DFT results

[r²SCAN+rVV10 with HSE06 band edges] cadmium telluride, substitutional germanium on the cadmium site (Ge_Cd), each chemical potential set to the energy per atom of the pure element (remark: not checked against measurements): defect formation energy at mid-gap = 1.86 eV, most stable charge state with the Fermi level at midgap = 0.00 e
[HSE06] galena (lead sulfide) (Fm3̄m), substitutional barium on the lead site (Ba_Pb), each chemical potential set to the energy per atom of the pure element (remark: not checked against measurements): defect formation energy at mid-gap = -3.33 eV, most stable charge state with the Fermi level at midgap = 0.00 e, formation energy (charge 0, Fermi level at VBM) = -3.33 eV
[rev-vdW-DF2 with HSE06 band edges] ordered In₀.₂₅Al₀.₇₅P (P4̄3m), interstitial hydrogen atom (Hᵢ), ordered alloy, elemental reference states for all atomic chemical potentials (remark: a lower state may be missing; not checked against measurements): defect formation energy at mid-gap = 1.34 eV, most stable charge state with the Fermi level at midgap = 1 e
[rev-vdW-DF2 with HSE06 band edges] magnesium aluminate spinel, substitutional lead on the aluminum site (Pb_Al), each chemical potential set to the energy per atom of the pure element (remark: not checked against measurements): defect formation energy at mid-gap = 8.30 eV, most stable charge state with the Fermi level at midgap = 1 e
[HSE06] rhombohedral barium titanate, substitutional magnesium on the barium site (Mg_Ba), each chemical potential set to the energy per atom of the pure element (remark: not checked against measurements): defect formation energy at mid-gap = 2.50 eV, most stable charge state with the Fermi level at midgap = 0.00 e, formation energy (charge +2, Fermi level at VBM) = 0.49 eV, formation energy (charge 0, Fermi level at VBM) = 2.50 eV
[rev-vdW-DF2 with HSE06 band edges] ordered Mg₀.₁₂₅Zn₀.₈₇₅Se (F4̄3m), substitutional silver on the zinc site (Ag_Zn), ordered alloy, Wyckoff position 4b coordinated by 4 Se atoms at 2.47 Å on average, using elemental reservoirs (remark: not checked against measurements): defect formation energy at mid-gap = 1.78 eV, most stable charge state with the Fermi level at midgap = -1 e
[r²SCAN with HSE06 band edges] Al7BN8 (Cm), Bi atom occupying an Al lattice site, ordered alloy, 4-fold N-coordinated 4b site, mean host bond length 1.88 Å, optimal growth conditions for incorporation on this site, μ(Bi) = 0 eV and μ(Al) = -2.23 eV with respect to the elements (remark: the host itself is unstable; the chemical potentials are unsure; not checked against measurements): defect formation energy at mid-gap = 4.97 eV
[r²SCAN with HSE06 band edges] rhombohedral perovskite lanthanum aluminate, substitutional magnesium on the aluminum site (Mg_Al), each chemical potential set to the energy per atom of the pure element (remark: not checked against measurements): defect formation energy at mid-gap = 1.91 eV, most stable charge state with the Fermi level at midgap = -1 e
[r²SCAN+rVV10 with HSE06 band edges] ordered AlSb₀.₇₅As₀.₂₅ (P4̄3m), substitutional indium on the aluminum site (In_Al), ordered alloy, elemental reference states for all atomic chemical potentials (remark: not checked against measurements): defect formation energy at mid-gap = 0.23 eV, most stable charge state with the Fermi level at midgap = 0.00 e
[r²SCAN with HSE06 band edges] alpha-aluminum fluoride (R3̄c), substitutional calcium on the aluminum site (Ca_Al), each chemical potential set to the energy per atom of the pure element (remark: not converged with the cell's size; not checked against measurements): defect formation energy at mid-gap = 2.00 eV, most stable charge state with the Fermi level at midgap = -1 e
[r²SCAN with HSE06 band edges] ordered In₀.₁₂₅Al₀.₈₇₅N (Cm), substitutional lithium on the aluminum site (Li_Al), chemically ordered alloy, 2a site, 4 N neighbors, mean bond length 1.91 Å, elemental reservoirs (remark: a lower state may be missing; not checked against measurements): defect formation energy at mid-gap = 4.30 eV, most stable charge state with the Fermi level at midgap = -2 e
[r²SCAN+rVV10 with HSE06 band edges] monoclinic As2Se3 (P21/c), vanadium (V, which isn't a vacancy) on As's site, on the 4e site with 3 Se neighbours at a mean 2.42 Å, with the pure elements as reservoirs (remark: not checked against measurements): defect formation energy at mid-gap = -0.84 eV, most stable charge state with the Fermi level at midgap = 0.00 e
[rev-vdW-DF2 with HSE06 band edges] cristobalite-like germanium diselenide (I4̄2d), interstitial nickel atom (Niᵢ), each chemical potential set to the energy per atom of the pure element (remark: a lower state may be missing; not checked against measurements): defect formation energy at mid-gap = 0.31 eV, most stable charge state with the Fermi level at midgap = 0.00 e
[r²SCAN+rVV10 with HSE06 band edges] 3R-MoS2 (R3m), Ba on Mo's site, with the pure elements as reservoirs (remark: not checked against measurements): defect formation energy at mid-gap = 5.62 eV, most stable charge state with the Fermi level at midgap = -1 e
[rev-vdW-DF2 with HSE06 band edges] ordered Ga₀.₇₅Al₀.₂₅P (P4̄3m), substitutional lithium on the gallium site (Li_Ga), ordered alloy, elemental reference states for all atomic chemical potentials (remark: not checked against measurements): defect formation energy at mid-gap = 0.92 eV, most stable charge state with the Fermi level at midgap = -2 e
[HSE06] silicon carbodiimide nitride (Aea2), interstitial tungsten atom (Wᵢ), each chemical potential set to the energy per atom of the pure element (remark: a lower state may be missing; a hybrid suits this metal reservoir poorly; not checked against measurements): defect formation energy at mid-gap = 3.31 eV, most stable charge state with the Fermi level at midgap = 0.00 e, formation energy (charge +3, Fermi level at VBM) = -0.11 eV, formation energy (charge +2, Fermi level at VBM) = 0.28 eV, formation energy (charge +1, Fermi level at VBM) = 1.34 eV, formation energy (charge 0, Fermi level at VBM) = 3.31 eV
[r²SCAN with HSE06 band edges] luzonite Ga₀.₇₅Al₀.₂₅As, substitutional carbon on the arsenic site (C_As), ordered alloy, elemental reference states for all atomic chemical potentials (remark: not checked against measurements): defect formation energy at mid-gap = 2.24 eV, most stable charge state with the Fermi level at midgap = -1 e
[r²SCAN with HSE06 band edges] Zn2SnO4 (P4122), interstitial Ag, with the pure elements as reservoirs (remark: a lower state may be missing; not checked against measurements): defect formation energy at mid-gap = 2.46 eV, most stable charge state with the Fermi level at midgap = 1 e
[HSE06] C-type yttrium oxide, interstitial manganese atom (Mnᵢ), each chemical potential set to the energy per atom of the pure element (remark: a lower state may be missing; a hybrid suits this metal reservoir poorly; not checked against measurements): defect formation energy at mid-gap = 1.03 eV, most stable charge state with the Fermi level at midgap = 2 e, formation energy (charge +4, Fermi level at VBM) = -7.46 eV, formation energy (charge +3, Fermi level at VBM) = -6.38 eV, formation energy (charge +2, Fermi level at VBM) = -4.63 eV, formation energy (charge +1, Fermi level at VBM) = -0.42 eV
[rev-vdW-DF2 with HSE06 band edges] indium antimonide, interstitial potassium atom (Kᵢ), each chemical potential set to the energy per atom of the pure element (remark: an unsure finite-size correction; a lower state may be missing; not checked against measurements): defect formation energy at mid-gap = -0.07 eV, most stable charge state with the Fermi level at midgap = 1 e
[r²SCAN+rVV10 with HSE06 band edges] ordered Mg₀.₇₅Cd₀.₂₅Te (P4̄3m), substitutional zirconium on the cadmium site (Zr_Cd), ordered alloy, elemental reference states for all atomic chemical potentials (remark: not checked against measurements): defect formation energy at mid-gap = 0.51 eV, most stable charge state with the Fermi level at midgap = 1 e
[rev-vdW-DF2 with HSE06 band edges] ordered Ga₀.₅Al₀.₅Sb (P4̄m2), substitutional molybdenum on the aluminum site (Mo_Al), ordered alloy, elemental reference states for all atomic chemical potentials (remark: not checked against measurements): defect formation energy at mid-gap = 3.29 eV, most stable charge state with the Fermi level at midgap = 1 e
[HSE06] orthorhombic germanium(II) selenide, substitutional erbium impurity at the germanium site, using elemental reference phases for the atomic chemical potentials (remark: the guest's 4f shell is frozen; not checked against measurements): defect formation energy at mid-gap = -3.52 eV, most stable charge state with the Fermi level at midgap = 1 e, formation energy (charge +1, Fermi level at VBM) = -4.21 eV
[HSE06] ordered Mg₀.₂₅Zn₀.₇₅Se (P4̄3m), interstitial argon atom (Arᵢ), ordered alloy, elemental reference states for all atomic chemical potentials (remark: a lower state may be missing; not checked against measurements): defect formation energy at mid-gap = 3.62 eV, most stable charge state with the Fermi level at midgap = 0.00 e, formation energy (charge 0, Fermi level at VBM) = 3.62 eV
[r²SCAN+rVV10 with HSE06 band edges] aluminum antimonide, substitutional platinum on the aluminum site (Pt_Al), each chemical potential set to the energy per atom of the pure element (remark: not checked against measurements): defect formation energy at mid-gap = 1.69 eV, most stable charge state with the Fermi level at midgap = -1 e